Simulation summary

We ran HSE06 hybrid DFT on KMg(SO4)2 [P-1] and found that its magnitude of the largest O magnetic moment within atomic spheres is 0.27 μB.